DFT results

With MACE-MPA-0 (machine-learned potential), we obtain for SrCaAgAs (F-43m) a bulk modulus of 32 GPa.
Calculations on SnCdAgNaO4 (I-4) with SevenNet-l3i5 (machine-learned potential) yield a bulk modulus of 69 GPa.
Calculations on antiperovskite CuCo3N with SOGGA11 yield a bulk modulus of 205 GPa.
Calculations on AgPd4Y (F-43m) with PET-OMat-S (machine-learned potential) yield a bulk modulus of 122 GPa.
Calculations on Ru3NbTaHf (P4mm) with MACE-MPA-0 (machine-learned potential) yield a bulk modulus of 179 GPa.
With GGA-PBEsol, we obtain for NbScC2 (R-3m) a bulk modulus of 239 GPa.
With GGA-PBEsol, we obtain for Hf3CB2 (I4/mmm) a bulk modulus of 199 GPa.
With GGA-PBEsol, we obtain for ZnIrSr2C (P4/mmm) a bulk modulus of 70 GPa.
Calculations on PdAuCu2 (R3m) with PET-OMat-S (machine-learned potential) yield a bulk modulus of 145 GPa.
Calculations on CuPd2Pt3 (P-3m1) with GGA-PBEsol yield a bulk modulus of 242 GPa.
Calculations on MnPt5 (Cmmm) with HSE06 yield a bulk modulus of 233 GPa.
With PET-OMat-S (machine-learned potential), we obtain for GaNa3I4 (I4/mmm) a bulk modulus of 16 GPa.
Calculations on Co2NbSi3 (P-4m2) with PET-OMat-S (machine-learned potential) yield a bulk modulus of 167 GPa.
Calculations on CuPd2Hf (I4/mmm) with GGA-PBEsol yield a bulk modulus of 187 GPa.
Calculations on AlIn2Sc2N5 (C2/m) with GGA-PBEsol yield a bulk modulus of 201 GPa.
With GGA-PBEsol, we obtain for LaKTe2 (R-3m) a bulk modulus of 27 GPa.
Calculations on V2Ru (I4/mmm) with r²SCAN yield a bulk modulus of 253 GPa.
Calculations on HfSe (P-6m2) with GGA-PBEsol yield a bulk modulus of 142 GPa.
With HSE06, we obtain for TaHfK2O6 (Fm-3m) a bulk modulus of 176 GPa.
Calculations on Ga2Al2AsBi3 (P3m1) with PET-OMat-S (machine-learned potential) yield a bulk modulus of 39 GPa.
With GGA-PBEsol, we obtain for Mg2Ca7SrBa2 (I4mm) a bulk modulus of 16 GPa.
With GGA-PBEsol, we obtain for CuNa5SbAs (R3m) a bulk modulus of 26 GPa.
Calculations on Ca4N2ClI (P-6m2) with MACE-MPA-0+D3(BJ) (machine-learned potential) yield a bulk modulus of 57 GPa.
Calculations on Ga4PAs2Sb (P-42m) with GGA-PBEsol yield a bulk modulus of 67 GPa.
With r²SCAN, we obtain for K2BaCdBiSb (I212121) a bulk modulus of 18 GPa.
Calculations on Pt5CoMo2 (Amm2) with SevenNet-0 (machine-learned potential) yield a bulk modulus of 239 GPa.
With HSE06, we obtain for OsIn3 (P42/mnm) a bulk modulus of 107 GPa.
With HSE06, we obtain for PdNiCu4 (P4/mmm) a bulk modulus of 147 GPa.
Calculations on WScMg2SO5 (P1) with GGA-PBEsol yield a bulk modulus of 141 GPa.
Calculations on CdZn3TeSSe2 (Amm2) with GGA-PBEsol yield a bulk modulus of 57 GPa.
Calculations on Ti3MoW2Ge2Si (Amm2) with MACE-MPA-0 (machine-learned potential) yield a bulk modulus of 197 GPa.
Calculations on Pd2SrGeP (I4mm) with HSE06 yield a bulk modulus of 101 GPa.